DFT results

r2SCAN+rVV10 gives Sr2CaPt in Cmcm a mean Bader basin volume (Sr) of 27.3 Å³, a mean Bader basin volume (Ca) of 33.3 Å³ and a mean Bader basin volume (Pt) of 52.7 Å³. r2SCAN+rVV10 predicts that Tl$_2$(HF$_2$)F in Immm, #71 has an energy above hull of 30 meV/atom, a cohesive energy of 3.44 eV/atom, a density of 7.18 g/cm³ and a formation energy with spin-orbit coupling of -1.764 eV/atom.